Calculated properties

HSE gives a Sb-on-N substitution (Sb_N) in w-AlN (charge +1, spin 1/2, about C3v symmetry, nucleus: Al with 3 N at 1.86 to 1.87 Å and 1 Sb at 2.39 Å, 2.39 Å from the atom with the most spin, mean of 3 alike) a ²⁷Al C_Q of 7.00 MHz, an asymmetry parameter η of 0.48, a Voronoi atomic spin population ρ of 0.018 electrons, a net p-electron spin within the atom's projector augmented-wave sphere of 0.002 electrons and an integrated d spin density inside the atomic PAW sphere of 0.003 electrons. PBEsol on HSE06 geometries gives N on O's site next to N on O's site in theta-Al2O3 (space group C2/m) (charge +1, spin 1/2, on the O site with 3 Al at a mean 1.79 Å and the O site with 3 Al at a mean 1.79 Å, about C2h symmetry, nucleus: Al with 5 O at 1.85 to 2.00 Å and 1 N at 2.04 Å, 2.04 Å from the atom with the most spin, mean of 2 alike) (remark: this charge is never the stable one) a ²⁷Al C_Q of 2.67 MHz and a Voronoi atomic spin population ρ of -0.002 electrons.